DFT results

PBEsol+SOC gives Nb substituting for Sb in SnSb2Te4 (R-3m) (1 in 8) (remark: doubtful: the moment doesn't fit the electron count, so bands are partly filled on this k-mesh) a total magnetic moment per cell of 1.897 Bohr magnetons, a largest local magnetic moment (spin contribution) of 1.190 Bohr magnetons and a maximum absolute local orbital moment of 0.090 Bohr magnetons.
mBEEF predicts that the Al6AsSb5(1 0 0) surface (C2, No. 5) (19.3 Å film) has an EA of 4.31 eV.
r2SCAN predicts that the Hf2TiSi2(1 0 0) surface (P4/mbm, No. 127) (10.1 Å film) has a surface energy γ of 2.59 J m⁻².
r2SCAN+SOC gives zinc on the aluminum site (Zn_Al) (4-fold site) in CaPtAl4 (P21/m, No. 11) (1 in 16) a DOS within ~0.4 eV of EF of 0.309 states/eV per atom.
HSE06 gives the Ni4Si(1 1 0) surface (I4/m, No. 87) (3.8 Å film) (remark: doubtful: it includes the strain energy of another functional's geometry) a surface energy γ of 2.42 J m⁻².
r2SCAN+SOC gives a neutral W-on-Ta antisite (site 2 of 2) in Ta2W3MoN6 (Cm) (36-atom cell, from the pure elements) (remark: doubtful: it includes the strain energy of another functional's geometry) a formation energy E_f of 2.21 eV.
PBEsol gives Y2CoSi2 (C2/m, No. 12) a DOS within ~0.2 eV of EF of 0.836 states/eV per atom, a spin polarisation near the Fermi level of 3.51 % and a largest local magnetic moment (spin contribution) of 0.047 Bohr magnetons.
TM predicts that a neutral Al-on-Nb antisite (15-fold site) in Nb3AlC (Cmcm) (30-atom cell, from the pure elements) (remark: doubtful: it includes the strain energy of another functional's geometry) has a formation energy E_f of 1.46 eV.
LDA predicts that the TiRuFeGe(1 1 0) surface (F-43m, No. 216) (6.2 Å film) (remark: doubtful: it includes the strain energy of another functional's geometry) has a surface energy γ of 2.70 J m⁻².
HSE06 predicts that PdIn2 (I4/mcm, No. 140) has a bulk modulus of 83 GPa.
r2SCAN gives CsCa2O6I (R3, No. 146) a Hill shear modulus of 30.06 GPa, a Hill Young's modulus EH of 79.45 GPa, a C11 of 122.4 GPa, a C12 of 52.39 GPa, a C13 of 49.45 GPa and a C33 of 119.4 GPa.
r2SCAN gives the TaZn8(1 0 0) surface (I4/mmm, No. 139) (12.3 Å film) an average nearest-neighbor distance of 2.577 Å, a slab thickness between the outermost nuclei of 10.96 Å and a min. internuclear distance of 2.529 Å.
r2SCAN predicts that VTe4 (P4/mcc, No. 124) (remark: doubtful: it includes the strain energy of another functional's geometry) has a formation enthalpy of -0.16 eV per atom.
HSE12s predicts that a neutral palladium monovacancy (V_Pd) (next to 10 Pd and 2 Y) in YPd7 (Fm-3m, No. 225) (32-atom cell) has a DOS within ~0.4 eV of EF of 0.636 states/eV per atom.
DD-r2SCANH gives Fe substituting for Pb (3-fold site) in Pb3O4 (P42/mbc) (1 in 12) a calculated energy separation between the highest filled and lowest empty states of 1.902 eV, a total magnetic moment per cell of 4 Bohr magnetons and a largest local magnetic moment (spin contribution) of 3.644 Bohr magnetons.
r2SCAN+rVV10 predicts that the LaScNiS3(0 1 0) surface (P21/m, No. 11) (3.7 Å film) has a surface energy γ of 0.95 J m⁻².
HSE06 gives a neutral Cd vacancy (site 3 of 5) in Cd5ZnSTe5 (Pmm2) (24-atom cell, from the pure elements) a formation energy E_f of 2.73 eV.
r2SCAN+D4 predicts that lithium on the zinc site (Li_Zn) (site 3 of 5) in CdZn5S3Se3 (Cm, No. 8) (1 in 15) has an energy of substitution of 0.38 eV.
HSE06 predicts that a neutral thorium monovacancy (V_Th) in Th3Sb4 (I-43d, No. 220) (28-atom cell) has a calculated energy separation between the highest filled and lowest empty states of 0.000 eV.
BEEF-vdW predicts that 1T-VSe2 (P-3m1, No. 164) (remark: doubtful: it relaxed to a cell whose proportions differ from the given one's by over 8%) has a calculated energy gap of 0.00 eV.
LDA gives ordered Si0.25Ge0.75S (C2, No. 5) (remark: doubtful: it includes the strain energy of another functional's geometry) an energy of mixing ΔE_mix (reference states: SiS and GeS, both in space group Imma) of 0.999 meV per atom.
PBEsol gives a (100)-oriented film of Tc2P3 (about 10 Å thick, with As for the outermost P) a DOS within ~0.2 eV of EF of 0.625 states/eV per atom.
r2SCAN predicts that tantalum on the germanium site (Ta_Ge) in kesterite Cu2ZnGeS4 (I-4, No. 82) (1 in 4) has an a-axis lattice constant of 5.309 Å, a c of 10.62 Å, a mean dopant-site bond length (CN = 4) of 2.343 Å and an atomic volume change ΔΩ/Ω0 of 1.003 %.
PBEsol gives a neutral iron monovacancy (V_Fe) (next to 8 Fe, 2 Ni, 1 Pd and 1 Pt) in Fe9PtPdNi (Pm, No. 6) (24-atom cell) an average outward breathing displacement of the defect's nearest neighbours of -0.033 Å and a maximum host-atom displacement of 0.081 Å.